Calculated properties

* monoclinic hafnium(IV) oxide, Ti_{Hf}-N_{i}, net spin 1 μB at charge -2 and 0 μB at charge -3, in a metastable form at charge -2: r2SCAN meta-GGA (remark: one charge is never the lowest (negative U); the same atoms are lower as another defect) mass-weighted displacement ΔQ between the charge states (-2/-3) 5.94 amu^½ Å, largest displacement of an atom between the charge states (-2/-3) 0.40 Å
* chlorine-passivated Si(100)-2×1 surface with a single Cl on every dimer atom, Ta atom (in F5Ta; bonded to 5 F, and to Cl of the surface) of reacted TaF5 (turned into ClF5Ta (with Cl from the slab, on Si)), coverage 0.85 per nm²: r²SCAN+rVV10 (remark: other products may be lower) shortest bond length Ta-F 1.83 Å, longest bond length Ta-F 2.31 Å, bond length Ta-Cl (to the surface) 2.32 Å, height above the adsorbate-free surface's top heavy atom 1.8 Å
* clean (110) facet of rutile-structured SnO2, reaction Sn* + SiBr4(g) → [1 Si in Sn's place]* + SnBr4(g) at a top Sn atom (originally bonded to 5 O), 1.29 nm² cell: r²SCAN+rVV10 (remark: not checked against measurements; sensitive to the slab's thickness) reaction energy of the conversion -1.31 eV
* Si dangling bond with two Si and one O back bonds near the Si(001)/HfO2 interface, 0.6 Å into the Si from interface 2, the lower (001) face of Si against HfO2, total charge 0, reaction: among the atoms of Si• + HF, a step that breaks Hf-F and O-Hf and forms Si-F: HISS + transition-state theory with a kT/h prefactor (remark: one path at one site in one model; a more direct path may be much lower; the reactants have a lower arrangement; not checked against measurements) log10 of the forward rate per second (at 125 °C) 6.0, log10 of the forward rate per second (at 400 °C) 9.0
* cubic boron nitride, Nb_{B}: DD-RSH-CAM distance from the Nb atom to its nearest neighbour, N (charge +2) 1.83 Å, displacement of the Nb atom from the lattice site (charge +2) 0.04 Å, distance from the Nb atom to its nearest neighbour, N (charge +1) 1.87 Å, displacement of the Nb atom from the lattice site (charge +1) 0.03 Å, distance from the Nb atom to its nearest neighbour, N (charge 0) 1.89 Å, displacement of the Nb atom from the lattice site (charge 0) 0.02 Å
* H_i point defect near the interface of a-HfO2 on a-SiO2, 4.0 Å into the amorphous HfO2 from interface 1, bonded to 1 O at charge +2, bonded to 3 Hf at charge -1: HSE06 hybrid DFT (remark: one site in one model; a metastable level; the H stays a proton, with its electrons on the stack's own atoms; its depth differs with its charge; this method missed its lab check) transition level above valence band of amorphous HfO2 (0/-1) 2.40 eV, transition level below conduction band of amorphous HfO2 (0/-1) 3.16 eV, transition level above valence band of amorphous SiO2 (0/-1) 3.16 eV, transition level below conduction band of amorphous SiO2 (0/-1) 4.31 eV
* IGZO in R3m, Au_{i}: r²SCAN with HSE06 band edges (remark: a further charge may be stable; a lower state may be missing) lowest stable charge 0.00 e
* Al(CH3)2Cl_ads on rhodium (100): detailed balance with unit sticking on rev-vdW-DF2 (remark: this method missed its lab check on binding energies; some starts fell apart, so it may be short-lived) log10 of the desorption rate constant in s⁻¹ (200 °C) -5.2, log10 of the desorption rate constant in s⁻¹ (300 °C) -1.2, log10 of the desorption rate constant in s⁻¹ (400 °C) 1.6
* gaseous ZnEt, name: ethylzinc: G0W0@ωB97X-D3(BJ)//ωB97X-D3(BJ) (remark: not checked against measurements) binding energy of occupied level 1 (counted from the highest, with levels of like energy grouped) 7.1 eV, binding energy of occupied level 2 (counted from the highest, with levels of like energy grouped) 9.6 eV, binding energy of occupied level 3 (counted from the highest, with levels of like energy grouped) 10.5 eV, binding energy of occupied level 4 (counted from the highest, with levels of like energy grouped) 12.5 eV, binding energy of occupied level 5 (counted from the highest, with levels of like energy grouped) 12.9 eV, binding energy of occupied level 6 (counted from the highest, with levels of like energy grouped) 14.3 eV
* α-cristobalite SiO2(101) with 4.9 single silanols per nm², band of the O-H stretch of weakly hydrogen-bonded OH bonded to Si (one mode per cell) at the reacting site before the step O-SiMe3* + GaMe3 → O-GaMe2* + SiMe4 (earlier: SiMe3(NMe2) binds at O-H and loses NMe2 as HNMe2), 1.6 nm² cell: rev-vdW-DF2 (remark: such values missed their lab check in r2SCAN+rVV10) harmonic wavenumber 3618 cm-1
* non-crystalline In-Ga oxide of metal composition In:Ga = 1:5, O atom (neighbours Ga at 1.93 Å (which has 5 O), Ga at 1.96 Å (4 O), In at 2.10 Å (6 O), In at 2.28 Å (6 O); 3.58 Å from the defect) at an O vacancy (charge +2; the missing O was bonded to 3 Ga; nearest metals Ga at 1.6 Å, Ga at 2.4 Å, Ga at 3.1 Å, In at 3.3 Å and Ga at 3.6 Å), 1 eV broadening, energy scale calibrated to ZnO's measured peak: r²SCAN with a full core hole (remark: not checked against measurements; a learned potential made the glass; includes a lasting rearrangement of the glass) peak cross-section of the O K-edge absorption (1st of 4 peaks) 1.25 Mb, peak cross-section of the O K-edge absorption (2nd of 4 peaks) 0.81 Mb, peak cross-section of the O K-edge absorption (3rd of 4 peaks) 0.69 Mb, peak cross-section of the O K-edge absorption (4th of 4 peaks) 0.44 Mb
* the aqueous equilibrium [Ru(C3H3O4)(H2O)4]⁺ ⇌ [Ru(C3H2O4)(H2O)4] + H⁺, ligand, in any protonation state: malonate: ωB97M-V/SMD//B3LYP-D4 with 12 explicit outer waters plus a DLPNO-CCSD(T) correction found without them (remark: the same calculation in ωB97M-V/SMD missed its lab check; the method's mean absolute error on like measurements is 1.9 log units) pKa at 25 °C 1.1